TlHoSe2 in R-3m, #166, (11-20) slab, 4.1 Å film / DFT-PBEsol / conduction band minimum below the vacuum level 4.97 eV
FeMnCaGe2 in I-4m2, #119, (100) slab, 3.9 Å film / DFT-PBEsol / surface formation energy 1.51 J/m²